Compound; Case; Functional; Remark; Ground-state Bader charge of Rh [e]; QTAIM charge of Rh in the presence of the core hole, including the hole's charge [e]
bare (111)-oriented rhodium surface; "surface Rh atom (bonded to 9 Rh, and to Se of the adsorbate; 0.1 Å above the adsorbate-free surface's top heavy atom) beside intact adsorbed H2Se, coverage 1.01 × 10¹⁴ cm⁻²"; r2SCAN on r2SCAN+rVV10 geometries; at best metastable, as a reacted form is lower; -0.06; -0.15